Calculated properties

## amorphous InGaZnO4, O atom (bonded to 2 In and 1 Ga at 1.84 to 2.11 Å), sample 4, generated by quenching, no defect introduced
r²SCAN with semicore states results
remark: such values missed their lab check; a learned potential made the glass
¹⁷O quadrupolar coupling constant C_Q: 5.47 MHz